First-principles data

## triclinic InZn3AgS5 (P1), Cd atom occupying a Zn lattice site (Cd_Zn) (site 1 of 6), 1 in 12
HSE06 hybrid DFT results
computed maximum bandgap in the neighbourhood of the Fermi energy: 2.358 eV
computed energy separation between the highest filled and lowest empty states: 2.358 eV

## CrMnAl2, (110) film, about 10 Å thick
r2SCAN meta-GGA results
work function Φ: 4.6 eV

## trigonal VMo2WS8 (P3m1), neutral antisite W on the Mo sublattice (W_Mo) (site 1 of 2), 36-atom cell
DFT-LDA results
density of electronic states g(E) within roughly 0.4 eV on either side of the Fermi level: 0.217 states/eV per atom
spin polarisation near the Fermi level: -3.66 %
total spin magnetic moment of the cell: 1.119 Bohr magnetons
largest single-site spin moment (m_max): 0.335 Bohr magnetons

## cubic GaCo3C (Pm-3m), B atom occupying a C lattice site (B_C), 1 in 7
HSEsol results
density of electronic states g(E) within roughly 0.4 eV on either side of the Fermi level: 0.364 states/eV per atom

## orthorhombic Ga4In4As5Sb3 (Amm2)
GGA-PBEsol results
E_f: -0.2 eV per atom

## tetragonal Cd5OS4 (I-4m2), (100) surface plane, 6.1 Å film
HSE06 hybrid DFT results
average nearest-neighbour interatomic distance: 2.387 angstrom
minimum nearest-neighbour distance: 2.161 angstrom

## rhombohedral Sn2Mn3S2 (R-3m), neutral vacant S site (Vac_S), 28-atom cell, from the pure elements
TM results
remark: doubtful: it includes the strain energy of another functional's geometry
energy of formation: 3.5 eV

## rhombohedral Fe3Ti2Sb2 (R3m)
MACE-MPA-0 (machine-learned potential) results
Voigt–Reuss–Hill shear modulus: 72.93 GPa
E_VRH: 194.4 GPa
C11: 296.5 GPa
C12: 149.2 GPa
C13: 143.2 GPa
C33: 283.7 GPa

## tetragonal SnSc6MgN8 (P-42m), C atom occupying a N lattice site (C_N) (next to 1 Mg and 3 Sc), 1 in 16
MACE-MPA-0 (machine-learned potential) results
ΔE_sub: 4.0 eV

## SrTiVO5 (C2/c), neutral V vacancy, 32-atom cell
GGA-PBEsol results
density of electronic states g(E) within roughly 0.4 eV on either side of the Fermi level: 0.129 states/eV per atom
spin polarisation near the Fermi level: -49.84 %
total spin magnetic moment of the cell: 1 Bohr magnetons
largest single-site spin moment (m_max): 0.187 Bohr magnetons

## tetragonal Sr2Ba2Se3Te (I4/mmm)
GGA-PBEsol results
K0: 40 GPa

## monoclinic Nb4Ta2As3P3 (C2), neutral antisite P on the Nb sublattice (P_Nb) (site 3 of 3), 36-atom cell
r2SCAN meta-GGA results
computed energy separation between the highest filled and lowest empty states: 0.000 eV

## tetragonal Cr2MoZrC2 (P4mm)
r2SCAN meta-GGA results
density of electronic states g(E) within roughly 0.4 eV on either side of the Fermi level: 0.586 states/eV per atom
Voigt–Reuss–Hill shear modulus: 145.3 GPa
E_VRH: 365.9 GPa
C11: 418.0 GPa
C12: 216.5 GPa
C13: 129.4 GPa

## monoclinic Al2Au8Mg (C2/m), (110) surface plane, 7.7 Å film
HSE06 hybrid DFT results
remark: doubtful
density of electronic states g(E) within roughly 0.2 eV on either side of the Fermi level: 0.247 states/eV per atom

## trigonal CoSrAsO6 (P312), (11-20) surface plane, 7.3 Å film
r2SCAN+rVV10 results
net spin moment: 0.2 μ_B/atom

## orthorhombic Ni3Rh2 (Immm), (001) surface plane, 12.8 Å film
r2SCAN meta-GGA results
net spin moment: 1.0 μ_B/atom

## fluorite-type Sn2Pt, Ru atom occupying a Pt lattice site (Ru_Pt), 1 in 8
PET-OMat-S (machine-learned potential) results
ΔE_sub: 0.8 eV

## monoclinic SnCuSbSe3 (P21/m), (001) surface plane, 8.7 Å film
r2SCAN meta-GGA results
remark: doubtful: it includes the strain energy of another functional's geometry
surface energy γ: 0.1 J m-2

## hexagonal ZnHf4N2S (P-6m2), neutral vacant S site (Vac_S), 32-atom cell, from the pure elements
HSE06 hybrid DFT results
remark: doubtful: it includes the strain energy of another functional's geometry
energy of formation: 3.8 eV

## tetragonal Cd6YLa (P4/mmm)
r2SCAN meta-GGA results
C33: 77.58 GPa
C44: 32.31 GPa
Poisson's ratio from the Hill-averaged bulk and shear moduli: 0.332
longitudinal sound velocity vl (polycrystalline): 3.416 km/s
polycrystalline transverse sound velocity: 1.714 km/s
θD from the mean sound velocity: 198.8 K

## In4Ta3NbO16 (C2)
r2SCAN meta-GGA results
atomic volume: 12 Å^3/atom

## orthorhombic Sn2BaF5I (Pmma), O atom occupying a F lattice site (O_F) (site 3 of 3), 1 in 20
r2SCAN meta-GGA results
largest single-site spin moment (m_max): 0.118 Bohr magnetons

## triclinic Ga3Sr3N5 (P-1), neutral vacant N site (Vac_N) (site 2 of 5), 44-atom cell
HSE06 hybrid DFT results
computed maximum bandgap in the neighbourhood of the Fermi energy: 1.216 eV
computed energy separation between the highest filled and lowest empty states: 0.680 eV
total spin magnetic moment of the cell: 1 Bohr magnetons
largest single-site spin moment (m_max): 0.079 Bohr magnetons

## Sc4FeCo3, (100) film, about 9 Å thick ({110} on the underlying cubic axes), with Ru for the outermost Co
r2SCAN meta-GGA results
remark: doubtful
work function Φ: 4.1 eV